## Mg2HgO3 (P-3m1)
MACE-MPA-0 (machine-learned potential) results
min. optical phonon freq. at Γ (imag. as negative): 27.47 cm-1

## NbAs (P-6m2)
r2SCAN results
density of states within about 0.2 eV of the Fermi energy: 0.182 states/eV per atom

## Si5C3Ge2 (R3m)
AM05 results
density of states within about 0.2 eV of the Fermi energy: 0.184 states/eV per atom

## Hg4Sn2S4TeSe (Amm2)
PET-OMAD-S (machine-learned potential) results
min. optical phonon freq. at Γ (imag. as negative): 18.20 cm-1